When RbScO2 in P63/mmc, no. 194 (-1% uniaxial deformation along [1-100]) is calculated with CAM-B3LYP, the calculated direct gap E_g,dir is 8.747 eV, the strain energy is 0.966 meV/atom and the longitudinal stress in uniaxial tension (+) or compression (−) is -2.117 GPa.
When Rb2HgGeSe4 in I-42m, no. 121 (under biaxial strain of -1.5% in the (100) plane, other dimensions fixed) is calculated with DFT-r2SCAN, the calculated bandgap energy is 1.83 eV.
We ran vdW-DF-C09 on PtCu2 in P-3m1, no. 164 and found that its calculated bandgap energy is 0.00 eV.
When TiMo5CuAg in Pmm2 is calculated with HSE03, the density of states within about 0.2 eV of the Fermi energy is 0.905 states/eV per atom.
When YSAt in P21/m is calculated with HSE03, the conduction-band effective mass is 1.13 m_0.
When In8P7As in F-43m, no. 216 is calculated with PET-MAD-S 1.6+D3(BJ) (machine-learned potential), the modulus of rigidity (Hill average) is 29.02 GPa, the aggregate Young's modulus Y (VRH) is 75.85 GPa, the stiffness matrix element C11 is 89.29 GPa, the stiffness matrix element C12 is 53.45 GPa, the stiffness matrix element C44 is 40.10 GPa and the isotropic Poisson ratio (VRH) is 0.307.
When Ga2AlAsSb2 in I-4m2 (-3% uniaxial strain along [110], other dimensions held) is calculated with DFT-HSE06, the calculated bandgap energy is 0.00 eV.
When Mg2Zn2S3Te in Amm2, no. 38 (-3.6% strain along [010], no Poisson relaxation) is calculated with PBE0+SOC, the calculated direct gap E_g,dir is 2.702 eV, the strain energy is 9.990 meV/atom and the longitudinal stress in uniaxial tension (+) or compression (−) is -3.852 GPa.
We ran HSEsol on double perovskite strontium aluminum tantalate in Fm-3m, no. 225 and found that its calculated direct gap E_g,dir is 5.112 eV.
When Sb2O2Te in I4/mmm, no. 139 is calculated with rMS-RPBEl, the density of states within about 0.2 eV of the Fermi energy is 0.104 states/eV per atom.
When double perovskite La2FeCoO6 in R-3, no. 148 is calculated with HISS (remark: doubtful), the conduction-band effective mass is 0.92 m_0.
When Sc2GeSb2Te7 in P-3m1 (+1% biaxial strain in the (0001) plane) is calculated with B3PW91, the calculated bandgap energy is 1.24 eV.
When V3B4 in Immm (+2% uniaxial strain along [100]) is calculated with DFT-r2SCAN, the calculated bandgap energy is 0.00 eV.
When BaMgO2 in P3121, no. 152 is calculated with SevenNet-0 (machine-learned potential), the volume per atom is 17.7 Å³/atom.
We ran PET-OMat-S (machine-learned potential) on Na2Mg2AsBi in P4mm, no. 99 and found that its formation energy is -0.48 eV atom⁻¹.
When Al6P2AsSb3 in P3m1, no. 156 (in the unit cell of Ga6P2AsSb3) is calculated with vdW-DF-cx, the calculated direct gap E_g,dir is 0.456 eV.